{"compound": "CH3 adsorbed on Al-terminated θ-CuAl2(001)", "system": "simulation cell of 1.46 nm² in the surface plane", "method": "rev-vdW-DF2", "work function Φ at 8.2 nm⁻² [eV]": 4.59, "mean Bader charge per adsorbate at 8.2 per nm² [e]": -0.68, "work function Φ at 9.6 nm⁻² [eV]": 4.52, "mean Bader charge per adsorbate at 9.6 per nm² [e]": -0.68}
{"compound": "a free-standing (111) film of 2 cation layers cut from monoclinic (P21/c) HfO2", "system": "with 4 H2O taken up on each face per 49 Å² cell", "method": "r2SCAN+rVV10", "remark": "not checked against measurements; sensitive to the arrangement of H; the k-mesh can miss a band edge", "E_vac − E_CBM(bulk) averaged over both faces [eV]": 1.85}
{"compound": "a-SiO2 (4.1 OH/nm²)", "system": "reaction [CH3O3S]* + Hf(NMe2)4 → NMe2* + [CH3O3S]Hf(NMe2)3 (Hf(NMe2)4 = tetrakis(dimethylamido)hafnium) at a full inhibitor layer of methanesulfonic acid (bound by MeSO3H + OH* → CH3SO3* + H2O; 3.4 per nm²), 1.45 nm² periodic slab, gas held at 10 Pa", "method": "transition-state theory on HSE06-D3(BJ)//r2SCAN+rVV10", "remark": "not checked against measurements; one patch of a glass that a learned potential made; the separated products may be too high; the slab has a lower form; with estimated vibrations", "EA (Arrhenius) for volatile product desorption at 250 °C [eV]": 0.91, "base-10 logarithm of the product desorption rate constant in s⁻¹ at 250 °C": 12.3}
{"compound": "gas-phase dissociative ionization e⁻ + PhCHO → C7H5O (SMILES O=[C]c1ccccc1) + H⁺ + 2 e⁻", "system": "parent molecule: benzaldehyde", "method": "CCSD(T)//ωB97X-D3(BJ)", "minimum energy thermochemically required for the reaction at 0 K [eV]": 17.46}
{"compound": "the fourth transition state in the aqueous cleavage of the Si-N bond of Si(NH2)2(OH)-NHSiH3 (a cluster model of silicon nitride) by water (helped by acetic acid)", "system": "3 further explicit waters, etchant at 1 mol/L, associative path; at this point: Si-O forms", "method": "ωB97M-V/SMD//B3LYP-D4", "Si–N(leaving group) Wiberg bond index": 0.71, "intrinsic atomic orbital (IAO) charge on the Si center [e]": 1.77, "IAO partial charge of the leaving nitrogen atom [e]": -1.20, "Wiberg bond index (WBI) for the incipient Si–O bond": 0.19}
{"compound": "the aqueous cleavage of the Si-O bond of Si(OH)2-O in the ring Si(OH)2O(Si(OH)2O) (a cluster model of strained SiO2) by OH⁻", "system": "3 further explicit waters, etchant at 1 mol/L, associative path", "method": "PBE0-D3(BJ)/SMD//B3LYP-D4", "remark": "this method missed its lab check", "largest free energy barrier at 25 °C measured from the reactants or any preceding minimum [kJ/mol]": 40.8, "decadic logarithm of the Eyring–Polanyi rate per bond in s⁻¹ at 25 °C with etchant at 1 mol dm⁻³": 5.7}
{"compound": "an N dangling bond (backed by three Ga) near the interface of Al2SiO5 on GaN(0001)", "system": "1.3 Å into the GaN from interface 2, the N face, (000-1), of GaN against Al2SiO5", "method": "r²SCAN", "remark": "one site in one model; the same calculation in HSE06 failed its lab check on Si and SiC", "energy of the 0/-1 transition level relative to the valence-band edge of GaN [eV]": 0.82}
{"compound": "wurtzite gallium nitride", "system": "platinum incorporated on the gallium sublattice, charge 0, spin 3/2, about C3v symmetry, nucleus: Ga with 4 N at 1.94 to 1.95 Å, 6.38 Å from the atom with the most spin, mean of 6 alike", "method": "DD-PBE0 on HSE06 geometries", "remark": "the isotropic part lacks core polarization", "Fermi contact term for ⁶⁹Ga [MHz]": 1.54, "⁶⁹Ga anisotropic hyperfine parameter b (A∥ = a + 2b) [MHz]": 0.22}
{"compound": "the gas-phase dissociative ionization e⁻ + SbH2(NEtMe) → SbH(NEtMe)⁺ + H + 2 e⁻", "method": "CCSD(T)//ωB97X-D3(BJ)", "remark": "not checked against measurements", "minimum energy thermochemically required for the reaction at 0 K [eV]": 9.20}
{"compound": "one Pd atom on free-standing monolayer 1H-MoS2 with three empty S columns about one ring", "method": "rev-vdW-DF2 on r2SCAN+rVV10 geometries", "remark": "the same calculation in r2SCAN+rVV10 missed its lab check", "binding strength at the deepest site, measured from the isolated atom (positive if bound) [eV]": 4.64, "ETS (through-sheet penetration, free atom = 0) [eV]": -2.99, "energy at the most stable site relative to an adatom on the pristine sheet [eV]": -2.29, "energy at the through-sheet saddle point with respect to an adatom on the defect-free sheet [eV]": -0.65}
{"compound": "a-Si3N4 with an areal density of 4.3 per nm² for NH2 and 4.3 per nm² for NH", "system": "reaction N-H* + Hf(NMe2)4 → N-Hf(NMe2)3* + HNMe2 (Hf(NMe2)4 = tetrakis(dimethylamido)hafnium) at a full inhibitor layer of HCOOH (bound by HCOOH + NH2* → CHO2* + NH3; 4.3 per nm²), lateral cell area: 1.16 nm²", "method": "ωB97M-V//r2SCAN+rVV10", "remark": "not checked against measurements; its edge-sharing tetrahedra may be unusually reactive; one patch of a glass that a learned potential made; the separated products may be too high; the slab has a lower form", "ΔEr for non-interacting reactants going to non-interacting products [eV]": -1.01}
{"compound": "amorphous Al2O3 with 7.2 OH per nm²", "system": "reaction O-H* + CoCp(CO)2 → O-Co(CO)2* + CpH (CoCp(CO)2 = dicarbonyl(cyclopentadienyl)cobalt), 1.11 nm² cell, gas at 10 Pa", "method": "transition-state theory on ωB97M-V//r2SCAN+rVV10", "remark": "r2SCAN+rVV10 missed its lab check on sticking probabilities; includes a surface proton's move; one patch of a glass that a learned potential made; the slab has a lower form", "Arrhenius activation energy referenced to the adsorbed state at 250 °C [eV]": 1.62, "log k (base 10, k in s⁻¹) for the surface reaction from the adsorbed state at 250 °C": -2.7}
{"compound": "gaseous Nb(NtBu)Cl", "system": "name: (tert-butylimido)chloroniobium", "method": "PBE0-D3(BJ)//ωB97X-D3(BJ)", "remark": "not checked against measurements", "vertical ionization potential [eV]": 7.01, "adiabatic ionization energy (AIE) [eV]": 6.80, "VEA [eV]": 0.94}
{"compound": "the gas-phase ion-pair formation e⁻ + Ti(NH3) → Ti⁻ + NH3⁺ + e⁻", "method": "PBE0-D3(BJ)//ωB97X-D3(BJ)", "remark": "not checked against measurements", "minimum energy thermochemically required for the reaction at 0 K [eV]": 10.42}
{"compound": "polar o-phase (Pca21) ZrO2 (011) film with 16 layers of metal ions and vacuum on both sides", "system": "polar axis [001], no adsorbates, faces labeled by the initial (as-cut) polarization direction", "method": "one-shot HSE06 on r2SCAN+rVV10 orbitals and geometries", "remark": "not checked against measurements; the film left that phase as it relaxed, and what it became depends on the search", "surface excess energy per unit area relative to the parent crystal, averaged over both sides [J m⁻²]": 1.306, "E − E(bulk monoclinic P21/c) [meV per cation]": 255.2}
{"compound": "diamond cubic silicon", "system": "substitutional aluminum dopant next to a copper interstitial, charge 0, atom: Si with 3 Si at 2.35 to 2.37 Å, 1 Al at 2.47 Å and 1 Cu at 2.66 Å, 2.5 Å from the defect", "method": "r2SCAN ΔSCF", "remark": "such values missed their lab check; one k-point can split like atoms by about 0.3 eV; the frozen core may make Si's shifts 10 to 20% too large", "Si 2p XPS chemical shift relative to the defect-free host [eV]": -0.32, "initial-state Si 2p binding-energy shift with respect to the pristine crystal [eV]": -0.27, "core-hole screening component of the silicon 2p XPS chemical shift vs. the defect-free crystal [eV]": -0.05}
{"compound": "bare Ru(0001)", "system": "C atom (in C9H10O3Ru; bonded to 2 H and C, and to 3 Ru of the surface) of reacted tricarbonyl(2,3-dimethylbutadiene)ruthenium (split into C8H10O2Ru (on Ru) and CO (on Ru)), coverage 0.99 per nm²", "method": "RPBE ΔSCF on r2SCAN+rVV10 geometries", "remark": "its lab check passed, but had no case like this; other products may be lower", "C 1s XPS peak position on a Fermi-referenced binding-energy scale calibrated with one measured line [eV]": 284.69}
{"compound": "anatase TiO2(101) following replacement of oxygen by chlorine on the bare surface, 0.9 O/nm² removed and 2 Cl added per O", "system": "reaction O(surface) + Cl2(g) → 2 Cl(surface) + 1/2 O2(g), lateral cell area of 1.16 nm²", "method": "HSE06//r2SCAN+rVV10", "remark": "not checked against measurements", "mean differential reaction energy over the range from zero to this coverage [eV]": -0.06}
{"compound": "Ge(GeH3)3-H + CH3CO3H reaction (Ge–H oxidation in water, Ge cluster model)", "system": "one-step oxidation pathway at c_etchant = 1 M, model with 3 additional explicit H₂O", "method": "r2SCAN-D4/SMD//B3LYP-D4", "remark": "this method missed its lab check", "Gibbs free energy of association of the separated reactants into the reactant complex at 25 °C [kJ/mol]": 21.8, "ΔGTS vs. isolated reactants (Ge–O + H–O formation, Ge–H + O–O scission, T = 25 °C) [kJ/mol]": 58.3, "ΔGPC relative to isolated reactants (T = 25 °C) [kJ/mol]": -334.9}
{"compound": "V + Se system (two neutral atoms in free space)", "system": "minimum-energy electronic state among those found", "method": "scalar-relativistic r2SCAN", "ΔE from the lowest to the next-lowest electronic configuration found at R = 0.3 Å [eV]": 0.73, "ΔE from the lowest to the next-lowest electronic configuration found at R = 0.35 Å [eV]": 0.95, "ΔE from the lowest to the next-lowest electronic configuration found at R = 0.8 Å [eV]": 0.53, "ΔE from the lowest to the next-lowest electronic configuration found at R = 0.9 Å [eV]": 0.33, "ΔE from the lowest to the next-lowest electronic configuration found at R = 1 Å [eV]": 0.02, "ΔE from the lowest to the next-lowest electronic configuration found at R = 1.1 Å [eV]": 0.15}
{"compound": "SrAu3Ge", "space_group": "P4/nmm", "system": "r2SCAN-relaxed structure", "method": "LAK", "areal ballistic conductance for transport normal to the (001) plane [×10¹⁵ S/m²]": 0.549, "areal ballistic conductance for transport normal to the (100) plane [×10¹⁵ S/m²]": 0.472, "areal ballistic conductance for transport normal to the (110) plane [×10¹⁵ S/m²]": 0.413, "areal ballistic conductance for transport normal to the (101) plane [×10¹⁵ S/m²]": 0.560, "areal ballistic conductance for transport normal to the (111) plane [×10¹⁵ S/m²]": 0.522}
{"compound": "zinc blende gallium phosphide", "system": "germanium incorporated on the phosphorus sublattice, defects of charge -1 at 1 × 10²⁰ cm⁻³, no scattering by free electrons or holes", "method": "PBEsol (partly with r2SCAN force constants) + T-matrix and Boltzmann transport", "remark": "the same calculation in r2SCAN missed its lab check on dopants that give free carriers; the defect's scattering is probably a little low", "lattice thermal conductivity κL at 300 K including only the force-constant perturbation of the defect [W/m-K]": 77.5}
{"compound": "reaction H2O + SiH(OH)(GeH3)2 → SiH(OH)2(GeH3) + GeH4 in aqueous solution", "system": "1 M undissociated species in pure water, implicit solvent only", "method": "DLPNO-CCSD(T)/CBS//B3LYP-D4 plus ωB97M-V/SMD solvation", "remark": "checked against only a few measurements", "change in Gibbs energy on reaction at 25 °C [kJ/mol]": -90.9}
{"compound": "surface reaction CH3CHO* + O* ⟶ CH3CO* + OH* on the W(110) slab", "method": "rev-vdW-DF2", "remark": "not checked against measurements", "reaction energy at infinite separation of the adsorbed species [eV]": 0.60}